formula & symmetry & case & method & remark & result \\
\hline
In$_{7}$P$_{6}$As & R3m, #160 & +1.6% biaxial strain parallel to (0001), zero out-of-plane strain & DFT-PBEsol & - & avg. NN distance r$_{NN}$ 2.569 Å; minimum first-shell coordination distance d$_{min}$ of P 2.560 Å; longest center-to-vertex distance in the P coordination polyhedron 2.585 Å \\
SnO$_{2}$ & P4$_{2}$/mnm, #136 & in the TiO$_{2}$ lattice & DFT (LDA) & - & avg. NN distance r$_{NN}$ 1.933 Å; mean bond length between the Sn site and its 6 nearest neighbours 1.943 Å \\
cubic Ag$_{2}$O & Pn$\bar{3}$m, #224 & -1.5% biaxial strain parallel to (001), zero out-of-plane strain & DFT-PBEsol & - & avg. NN distance r$_{NN}$ 2.017 Å; minimum first-shell coordination distance d$_{min}$ of O 2.017 Å; longest center-to-vertex distance in the O coordination polyhedron 2.017 Å \\
TaWGe$_{2}$Si$_{2}$ & C2/m, #12 & +3% biaxial strain parallel to (010), zero out-of-plane strain & DFT-PBEsol & - & avg. NN distance r$_{NN}$ 2.721 Å; minimum first-shell coordination distance d$_{min}$ of Si 2.717 Å; longest center-to-vertex distance in the Si coordination polyhedron 2.829 Å \\
ZrOSe & I$\bar{4}$m2, #119 & in the ZrOS lattice & DFT-PBEsol & - & avg. NN distance r$_{NN}$ 2.257 Å; mean bond length between the Se site and its 3 nearest neighbours 2.457 Å \\
Al2 Ga1 In1 O6 & R3 & ε = +2.4% along [0001], all other strain components zero & DFT-PBEsol & - & avg. NN distance r$_{NN}$ 1.922 Å; minimum first-shell coordination distance d$_{min}$ of In 2.085 Å; longest center-to-vertex distance in the In coordination polyhedron 2.290 Å \\
TaTe2 & - & sheet & DFT-PBE & - & avg. NN distance r$_{NN}$ 2.815 Å; distance between the outermost atomic planes 3.663 Å; unit cell dimension a 3.703 Å; mean bond length between the Te site and its 3 nearest neighbours 2.815 Å \\
TaO$_{2}$ & - & ultrathin sheet & DFT-PBE & - & avg. NN distance r$_{NN}$ 2.088 Å; distance between the outermost atomic planes 2.367 Å; unit cell dimension a 2.979 Å; mean bond length between the O site and its 3 nearest neighbours 2.088 Å \\
H$_{4}$MgO$_{2}$BrCl & Cm, #8 & in the H$_{4}$MnO$_{2}$BrCl lattice & DFT-PBE & - & avg. NN distance r$_{NN}$ 1.412 Å; mean bond length between the Mg site and its 2 nearest neighbours 2.056 Å \\
LaScO3 & R-3c & on the lattice of LaLuO3 & DFT-r2SCAN & - & avg. NN distance r$_{NN}$ 2.224 Å; mean bond length between the Sc site and its 6 nearest neighbours 2.178 Å \\
PtCrO$_{2}$ & C2/m, #12 & uniaxially strained by +3% along [001], zero transverse strain & DFT-PBE & - & avg. NN distance r$_{NN}$ 2.019 Å; minimum first-shell coordination distance d$_{min}$ of Cr 2.000 Å; longest center-to-vertex distance in the Cr coordination polyhedron 2.005 Å \\
BiAlO$_{3}$ & R32, #155 & in the InAlO$_{3}$ lattice & DFT-PBE & - & avg. NN distance r$_{NN}$ 1.937 Å; mean bond length between the Bi site and its 6 nearest neighbours 2.319 Å \\
PdPt$_{3}$Si$_{4}$ & Amm2, #38 & uniaxially strained by +2% along [010], zero transverse strain & DFT-PBEsol & - & avg. NN distance r$_{NN}$ 2.436 Å; minimum first-shell coordination distance d$_{min}$ of Pd 2.442 Å; longest center-to-vertex distance in the Pd coordination polyhedron 2.566 Å \\
Be$_{2}$C & Fm$\bar{3}$m, #225 & uniaxially strained by -2.25% along [111], zero transverse strain & DFT-r2SCAN & - & avg. NN distance r$_{NN}$ 1.827 Å; minimum first-shell coordination distance d$_{min}$ of Be 1.827 Å; longest center-to-vertex distance in the Be coordination polyhedron 1.867 Å \\
Hf$_{3}$VSe$_{8}$ & - & ultrathin sheet, in-plane strain: -0.8%, biaxial & DFT-PBEsol & doubtful & avg. NN distance r$_{NN}$ 2.567 Å; distance between the outermost atomic planes 3.285 Å; minimum first-shell coordination distance d$_{min}$ of V 2.519 Å; longest center-to-vertex distance in the V coordination polyhedron 2.519 Å \\
Cs₂RbAsBr₆ & Fm3̄m & +1.5% (001) biaxial strain, out-of-plane dimension fixed & DFT-r2SCAN & - & avg. NN distance r$_{NN}$ 3.016 Å; minimum first-shell coordination distance d$_{min}$ of Br 2.643 Å; longest center-to-vertex distance in the Br coordination polyhedron 2.663 Å \\
wurtzite CdSe & - & uniaxially strained by +3% along [0001], zero transverse strain & DFT-PBEsol & - & avg. NN distance r$_{NN}$ 2.659 Å; minimum first-shell coordination distance d$_{min}$ of Se 2.659 Å; longest center-to-vertex distance in the Se coordination polyhedron 2.680 Å \\
Ge$_{3}$Si$_{3}$N$_{8}$ & R$\bar{3}$m, #166 & +1.5% biaxial strain parallel to (0001), zero out-of-plane strain & DFT-PBE & - & avg. NN distance r$_{NN}$ 1.928 Å; minimum first-shell coordination distance d$_{min}$ of Ge 1.920 Å; longest center-to-vertex distance in the Ge coordination polyhedron 1.997 Å \\
SiGe$_{5}$N$_{8}$ & Pm, #6 & shear strain of +2.25% between the [010] and [001] directions & DFT-PBE & - & avg. NN distance r$_{NN}$ 1.826 Å; minimum first-shell coordination distance d$_{min}$ of Si 1.753 Å; longest center-to-vertex distance in the Si coordination polyhedron 1.803 Å \\
Sb7GaP4As4 & Pmm2 & on the lattice of In7GaP4As4 & DFT-PBE & - & avg. NN distance r$_{NN}$ 2.567 Å; mean bond length between the Sb site and its 4 nearest neighbours 2.756 Å \\
MgTiH$_{3}$ & Cmcm, #63 & in the MgZrH$_{3}$ lattice & DFT-PBEsol & - & avg. NN distance r$_{NN}$ 1.948 Å; mean bond length between the Ti site and its 7 nearest neighbours 1.969 Å \\
Sn2GeCdO4 & - & sheet, on the lattice of Sn2GeZnO4 & DFT-PBEsol & - & avg. NN distance r$_{NN}$ 2.094 Å; distance between the outermost atomic planes 2.208 Å; mean bond length between the Cd site and its 4 nearest neighbours 2.179 Å \\
wurtzite CdTe & P6$_{3}$mc, #186 & +3% biaxial strain parallel to (0001), zero out-of-plane strain & DFT-PBE & - & avg. NN distance r$_{NN}$ 2.909 Å; minimum first-shell coordination distance d$_{min}$ of Cd 2.909 Å; longest center-to-vertex distance in the Cd coordination polyhedron 2.930 Å \\
SrTiO$_{3}$ & Pm$\bar{3}$m, #221 & in the SrHfO$_{3}$ lattice & DFT-PBEsol & - & avg. NN distance r$_{NN}$ 2.218 Å; mean bond length between the Ti site and its 6 nearest neighbours 2.048 Å \\
BiSbTe$_{3}$ & - & ultrathin sheet, in-plane strain: +3%, biaxial & DFT-PBEsol & - & avg. NN distance r$_{NN}$ 3.062 Å; distance between the outermost atomic planes 7.192 Å; minimum first-shell coordination distance d$_{min}$ of Te 3.012 Å; longest center-to-vertex distance in the Te coordination polyhedron 3.239 Å \\
NaCl & Fm$\bar{3}$m, #225 & in the NaBr lattice & DFT-PBE & - & avg. NN distance r$_{NN}$ 3.016 Å; mean bond length between the Cl site and its 6 nearest neighbours 3.016 Å \\
BiRuAl2O6 & R3 & on the lattice of BiRuFe2O6 & DFT-PBE & - & avg. NN distance r$_{NN}$ 1.975 Å; first-shell ⟨d⟩ at the Al site 1.966 Å \\
LaB6 & Pm-3m & on the lattice of GdB6 & DFT-PBEsol & - & avg. NN distance r$_{NN}$ 1.825 Å; mean bond length between the La site and its 24 nearest neighbours 3.004 Å \\
Cd2SSe & R3m & -3% biaxial strain in the (0001) plane, other dimensions held & DFT-PBEsol & - & avg. NN distance r$_{NN}$ 2.504 Å; minimum first-shell coordination distance d$_{min}$ of Cd 2.476 Å; longest center-to-vertex distance in the Cd coordination polyhedron 2.586 Å \\
SrCaTi$_{2}$O$_{6}$ & Cmmm, #65 & +2% biaxial strain parallel to (001), zero out-of-plane strain & DFT-r2SCAN & - & avg. NN distance r$_{NN}$ 2.093 Å; minimum first-shell coordination distance d$_{min}$ of O 1.955 Å; longest center-to-vertex distance in the O coordination polyhedron 1.995 Å \\
MnPS$_{3}$ & C2/m, #12 & shear strain of +3.6% between the [010] and [100] directions & rev-vdW-DF2 & - & avg. NN distance r$_{NN}$ 2.143 Å; minimum first-shell coordination distance d$_{min}$ of Mn 2.548 Å; longest center-to-vertex distance in the Mn coordination polyhedron 2.594 Å \\
CdFeBr$_{4}$ & - & ultrathin sheet & DFT-PBEsol & - & avg. NN distance r$_{NN}$ 2.623 Å; distance between the outermost atomic planes 3.045 Å; unit cell dimension a 3.788 Å; length of lattice vector b 6.738 Å; mean bond length between the Cd site and its 6 nearest neighbours 2.749 Å \\